{"formula": "Ti₃CoAl₈", "sg": "No. 10", "case": "neutral Ti monovacancy (VTi) (next to 12 Al), calculated in a cell of 24 atoms", "xc": "DFT (LDA)", "DOS near EF (about ±0.4 eV) [states/eV per atom]": 0.561}